First-principles data

Compound & System & Theory & Remark & Quadrupole coupling C_Q of ¹⁷O [MHz] \\
\hline
amorphous InGaZnO$_4$ generated with a cooling rate of 270 K/ps & O atom (bonded to 1 In and 3 Zn; 3.65 Å from the defect) at an O vacancy holding one H (charge +1; as H on metal; the missing O was bonded to 2 In and 2 Zn; nearest metals Zn at 1.7 Å, Zn at 2.0 Å, In at 2.1 Å, In at 3.0 Å and In at 3.5 Å) & HSE06 on r2SCAN geometries & such values missed their lab check; a learned potential made the glass & 3.00 \\